First-principles data

Si substituting for one Mo atom at a depth of 4.4 Å in Mo(110) by RPBE on rescaled rev-vdW-DF2 geometries (remark: the same calculation in rev-vdW-DF2 missed its lab check on pure metals) => reaction energy ΔE for host + Si(s) → Si-substituted host + Mo(s) -0.43 eV
(111) face of iridium with one zinc atom incorporated substitutionally in its first atomic layer by BEEF-vdW on rescaled rev-vdW-DF2 geometries (remark: the same calculation in rev-vdW-DF2 missed its lab check on pure metals) => reaction energy ΔE for host + Zn(s) → Zn-substituted host + Ir(s) -0.76 eV, segregation energy E_seg with respect to the same type of site at a depth of 4.4 Å (negative if this site is favoured) -0.91 eV